With r2SCAN, we obtain for trippkeite copper(II) metaarsenite (biaxially strained by +1.5% in the (110) plane) a maximum local spin moment of 0.679 μB.
Calculations on VZrS$_{2}$Se$_{2}$ (No. 164) (at a pressure of 2 GPa) with rev-vdW-DF2 yield a maximum local spin moment of 1.014 μB.
Calculations on C6H18Cr2N12 (R-3) (+0.8% uniaxial strain along [1-100]) with r²SCAN0 yield a maximum local spin moment of 2.741 μB.
With HSE06, we obtain for La$_{2}$MnZnAs$_{2}$S$_{2}$ (No. 115) (biaxially strained by +1% in the (100) plane) a maximum local spin moment of 4.245 μB.
Calculations on VTe$_{2}$ (vanadium ditelluride) (No. 187) (in the MoTe$_{2}$ lattice) with r²SCAN+rVV10 yield a maximum local spin moment of 1.195 μB.
With PBEsol, we obtain for Cu$_{2}$CoSnS$_{4}$ (copper cobalt tin sulfide) (No. 42) (uniaxially strained by -1% along [010]) a maximum local spin moment of 1.856 μB, a strain energy per atom of 0.562 meV atom⁻¹ and a uniaxial tensile stress (negative in compression) of -0.899 GPa.
With r²SCAN-L, we obtain for BaFeRhO6 (P312) (at 1.5 GPa) (remark: doubtful) a maximum local spin moment of 2.041 μB.
Calculations on CoTiCl$_{6}$ (No. 148) with PBEsol yield a maximum local spin moment of 2.368 μB.